{"compound": "Ta2N", "space_group": "#162", "system": "interstitial S diffusion, host N pushed off its site and replaced by S in the relaxed initial state", "method": "DFT-r2SCAN", "remark": "not checked against measurements; the lowest interstitial has a host atom off its site, which may take a high barrier to reach; in the undisturbed crystal it would dissolve less, bind to vacancies more strongly and perhaps move faster; reaching this path from the most stable site may cost more", "diffusion barrier in the (001) plane without zero-point correction [eV]": 1.73, "ZPE-corrected diffusion barrier in the (001) plane [eV]": 1.70}
{"compound": "palladium (111) surface, bare before adsorption, with 7.6 × 10¹⁴ Br atoms/cm² adsorbed", "system": "reaction Br(g) → Br(surface), 0.79 nm² slab cell", "method": "RPBE//r2SCAN+rVV10", "remark": "r2SCAN+rVV10 missed its lab check; a rebuilt layer, which a real surface needn't reach; its electronic state is in doubt; r2SCAN+rVV10's magnetism here may be an artefact", "average reaction energy from zero to this coverage [eV]": -1.90}
{"compound": "monoclinic HfO2", "space_group": "P21/c", "system": "Nb on Hf's site next to interstitial H, in its lowest form at each charge", "method": "DD-r2SCAN", "remark": "the supercell may bias an open shell's anisotropy; not checked against measurements", "gradient of formation energy against tensile biaxial strain, (001) plane, charge -1, p-type limit (EF at VBM) [meV/%]": -100, "linear coefficient of E_f(ε) for uniaxial stress in the [100] direction, ε > 0 in tension, charge state -1, εF at the VBM [meV/%]": -69}
{"compound": "SiH3CH3 adsorbed on Si-terminated PtSi(011) (axes b < a < c) precovered with 3.8 CH2CHCH2 per nm²", "system": "slab cell with a surface area of 1.58 nm²", "method": "rev-vdW-DF2", "adsorbate net charge from Bader charge analysis [e]": -0.01, "adsorption-induced work function shift Δφ [eV]": 0.10, "upper end of the adsorbate's harmonic vibrational spectrum [cm⁻¹]": 3024}
{"compound": "ferroelectric Pca2_1 Hf0.5Zr0.5O2(001) film sandwiched between Al(111) electrodes under short-circuit conditions", "system": "8-cation-layer film, cation-ordered, fcc Al electrodes strained to the film's lattice, monodomain, sharp interfaces, polarization referenced to the cubic fluorite phase", "method": "PBEsol on r2SCAN+rVV10 geometries", "remark": "not checked against measurements; the electrode is strained by up to 6.9%", "out-of-plane electric field in the film (negative when opposite to the polarization) [MV/cm]": 1.0}
{"compound": "aniline adsorbed on Si(111), with one F on each top Si atom", "system": "molecularly adsorbed at 0.87 per nm²", "method": "rev-vdW-DF2//r2SCAN+rVV10", "remark": "not checked against measurements; the gap nearly closes, so it's sensitive to the cell and method; an idealized termination", "adsorbate binding energy Eb (more negative = stronger binding) [eV]": -0.33}
{"compound": "antipolar orthorhombic Pbca ZrO2", "system": "coherent with the (101) plane of the polar phase at -2% biaxial strain, in its own most stable orientation", "method": "r2SCAN+rVV10", "remark": "not checked against measurements", "calculated bandgap [eV]": 4.4}
{"compound": "β-ZrF4(100) slab with one ZrF4 unit added", "system": "ligand transfer F* + SiCl4 → Cl* + SiFCl3, which hands Cl to the added Zr atom (originally bonded to 6 F; already with 1 Cl in place of as many F), 1.54 nm² slab cell", "method": "r2SCAN+rVV10", "Bader charge of the reacting Zr atom in the activated complex [e]": 2.74, "Bader charge of the reacting F atom in the activated complex [e]": -0.81, "Bader charge of the reacting Si atom in the activated complex [e]": 3.04, "Bader charge of the reacting Cl atom in the activated complex [e]": -0.66}
{"compound": "alpha-quartz SiO2", "system": "Ga–Zr defect pair (Ga_Si–Zr_Si), charge 0, spin 1/2, about C1 symmetry, nucleus: O with 1 Si at 1.61 Å and 1 Ga at 1.80 Å, 2.46 Å from the atom with the most spin", "method": "DFT-HSE06", "remark": "HSE06, which gave the structure, may spread the hole too far", "¹⁷O HFC principal value Aii (lowest in magnitude) [MHz]": -0.21, "principal component of A(¹⁷O) with the second-largest magnitude [MHz]": 0.42, "principal component of A(¹⁷O) with the largest absolute value [MHz]": -85.7, "core-polarisation term of the isotropic ¹⁷O HFCC [MHz]": 23.8}
{"compound": "amorphous In-Ga-Zn oxide (In:Ga:Zn = 1:3:6)", "system": "O atom (bonded to 1 Ga and 2 Zn at 1.84 to 1.97 Å), defect-free, quenched sample 6", "method": "r2SCAN with semicore states", "remark": "such values missed their lab check; a learned potential made the glass", "NQCC C_Q for ¹⁷O [MHz]": 5.20}
{"compound": "reconstructed F-terminated amorphous Al2O3", "system": "recoil ejection of F from the surface, single recoil event of 9.44 eV, F knocked outward at 0° to the surface normal, starting 1.58 Å below the highest atom, 2 F-Al bonds to the substrate, 1.11 nm² supercell at 0 K", "method": "r2SCAN molecular dynamics", "remark": "a learned potential made the glass", "upward displacement of the F atom at 60.2 fs [angstrom]": 3.57}
{"compound": "OsAl", "space_group": "Pm-3m", "system": "free-standing 3.03 nm thick (111) film, 35 atomic layers, both faces Al-terminated, 300 K, current along [1-21]", "method": "RPBE on rescaled r2SCAN geometries", "remark": "not checked against measurements", "G_ball/W [G₀/nm]": 33.6, "specific ballistic conductance Gb/A [×10¹⁵ S/m²]": 0.849, "(G_bal/A)/(G_bal/A)_bulk": 0.633, "conductivity normalised by its bulk value at the same constant τ": 0.405}
{"compound": "adsorbed bismuth cluster of 3 atoms on clean TiC(100)", "system": "without surface reaction", "method": "DFT-PBEsol", "remark": "the same calculation in r2SCAN+rVV10 missed its lab check", "heaped or upright minus flat-lying energy difference [eV]": 1.38}
{"compound": "otherwise clean GaAs(001)-β2(2×4)", "system": "reaction AsH2C(CH3)3(g) + Cl* → AsHC(CH3)3* + HCl(g) (exchange with a surface group; the molecule's H atom bonds to the surface group's Cl atom, and the rest of the molecule stays on the surface) at a surface Ga atom at the trench's edge, a neighbouring As bears H, 2.55 nm² cell", "method": "RPBE//r2SCAN+rVV10", "remark": "not checked against measurements", "adsorption energy before reaction (negative if bound) [eV]": -0.07, "energy of reaction between isolated reactants and isolated products [eV]": 0.79, "reaction energy to the adsorbed product state, referenced to the separated reactants, before desorption [eV]": 0.72, "desorption energy E_des (gaseous product) [eV]": 0.07}
{"compound": "Pd_3 cluster on the clean wurtzite ZnO(10-10) surface", "system": "lowest-lying isomer found, unreacted with the support", "method": "DFT-PBEsol", "remark": "the same calculation in r2SCAN+rVV10 missed its lab check", "island binding energy per atom with respect to well-separated adatoms (> 0 if bound) [eV]": 0.71, "detachment energy of one atom to an isolated adatom [eV]": 1.49, "excess energy per atom relative to the bulk metal [eV]": 1.67, "Eb/n relative to isolated gas-phase atoms (positive = bound) [eV]": 2.77}
{"compound": "amorphous indium zinc oxide with an atomic In:Zn ratio of 1:5", "system": "O atom (neighbours Zn at 2.00 Å (which has 4 O), Zn at 2.00 Å (3 O), Zn at 2.14 Å (4 O), In at 2.22 Å (6 O); 3.25 Å from the defect) at an O vacancy (charge 0; the missing O was bonded to 4 Zn; nearest metals Zn at 1.6 Å, Zn at 1.8 Å, Zn at 1.8 Å, Zn at 2.2 Å and Zn at 2.7 Å), 1 eV broadening applied, energy calibrant: measured ZnO peak", "method": "LAK with a full core hole on r2SCAN geometries", "remark": "such values missed their lab check; a learned potential made the glass; it may ionize in a larger cell", "oxygen K-edge XAS onset (0.25 Mb cross-section threshold) [eV]": 531.38, "center of mass of the O K-edge XAS spectrum between 528 and 548 eV [eV]": 538.36, "O K-edge NEXAFS peak position (1st of 3) [eV]": 533.9, "hν at the 2nd of 3 O K-edge absorption maxima [eV]": 537.2, "E_peak (O K-edge absorption, peak 3 of 3) [eV]": 541.9}
{"compound": "the gas-phase protolysis AlH(CH3CH(CH3)O)(CH3) + H2 → AlH2(CH3CH(CH3)O) + CH4", "method": "r2SCAN-D4//ωB97X-D3(BJ)", "enthalpy change from reactants to products at 298 K [kJ mol⁻¹]": -6.8}
{"compound": "In_i point defect near the interface of a-HfO2 on a-InGaZn4O7", "system": "6.0 Å into the amorphous HfO2 from interface 1, bonded to 6 O at charge +3, bonded to 1 Hf + 3 O at charge +1", "method": "HISS", "remark": "one site in one model; shallow levels aren't counted", "stable defect charge from VBM to CBM of amorphous InGaZn4O7 [e]": 3}
{"compound": "1L PbSnSeTe (SnS-type, top Sn/Se, bottom Pb/Te)", "system": "optimized from a polar starting geometry", "method": "PBEsol in Quantum ESPRESSO on VASP's geometries", "remark": "not checked against measurements", "in-plane 2D electric polarization [pC/m]": 181}
{"compound": "gas-phase dissociative electron attachment e⁻ + Ti(NHMe)(NMe2)3 → Ti(NHMe)(NMe2)2 + NMe2⁻", "method": "r2SCAN-D4//ωB97X-D3(BJ)", "remark": "not checked against measurements", "minimum energy thermochemically required for the reaction at 0 K [eV]": 2.90}
{"compound": "nitrogen substituting for oxygen together with added hydrogen near the amorphous SiO2/amorphous InGaZnO4 interface", "system": "6.5 Å into the a-InGaZnO4 from interface 1", "method": "DFT-r2SCAN", "remark": "one site in one model; a metastable level in HSE06; the glass itself may hold the carrier; the passivant doesn't stay bonded at the defect; includes a wider rearrangement of the stack; an unsure charge correction; the same calculation in HSE06 missed its lab check", "defect level (+4/+3) above EV of a-InGaZnO4 [eV]": 0.77, "defect level (+3/+2) above EV of a-InGaZnO4 [eV]": 1.44, "defect level (+2/+1) above EV of a-InGaZnO4 [eV]": 1.13}
{"compound": "cubic InP", "space_group": "#216", "system": "P–Se defect pair (P_In–Se_P), charge +1, atom: P with 3 P at 2.25 Å, part of the defect", "method": "PBEsol ΔSCF on r2SCAN geometries", "remark": "such values missed their lab check, which had only other elements; one k-point can split like atoms by about 0.3 eV", "P 2p binding energy shift with respect to the pristine bulk [eV]": 1.65}
{"compound": "the gas-phase protolysis Hf(N(CH3)2)3Cp + N2H4 → Hf(N(CH3)2)2(NH2NH)Cp + HN(CH3)2", "method": "PBE0-D3(BJ)//ωB97X-D3(BJ)", "remark": "the same calculation in ωB97M-V missed its lab check on transition metals' reaction enthalpies", "enthalpy change from reactants to products at 298 K [kJ mol⁻¹]": -22.1}
{"compound": "amorphous indium gallium oxide with an atomic In:Ga ratio of 3:1", "system": "O atom (bonded to 3 In; 3.54 Å from the defect) at an O vacancy holding one H (charge +1; as H on metal; the missing O was bonded to 3 In and 1 Ga; nearest metals In at 2.1 Å, Ga at 2.2 Å, In at 2.2 Å, In at 2.5 Å and In at 3.4 Å)", "method": "LAK on r2SCAN geometries", "remark": "such values missed their lab check; a learned potential made the glass", "NQCC C_Q for ¹⁷O [MHz]": 3.84}